| Crystal | Case | Functional | Remark | Result |
|---|---|---|---|---|
| wurtzite GaN | substitutional Na impurity at the Ga site (Na_Ga), charge -1, spin 1/2, about Cs symmetry, nucleus: N with 4 Ga at 1.94 to 1.96 Å, 2.93 Å from the atom with the most spin, mean of 2 alike | DD-PBE0 on HSE06 geometries | - | a_iso(¹⁴N) 4.01 MHz; ¹⁴N anisotropic hyperfine constant b (A∥ = a + 2b) 2.82 MHz; ¹⁴N nuclear quadrupole coupling constant 0.16 MHz; integrated spin magnetization in the atom's Voronoi volume 0.050 electrons |
| beta-Si3N4 | substitutional Au impurity at the Si site (Au_Si), charge 0, spin 1/2, about C1 symmetry, nucleus: N with 2 Si at 1.73 to 1.74 Å and 1 Au at 2.05 Å, 3.05 Å from the atom with the most spin | r2SCAN on HSE06 geometries | the ground state is unsure; in a test radical the isotropic part was over 25% off the all-electron value | a_iso(¹⁴N) 15.5 MHz; ¹⁴N anisotropic hyperfine constant b (A∥ = a + 2b) 6.42 MHz |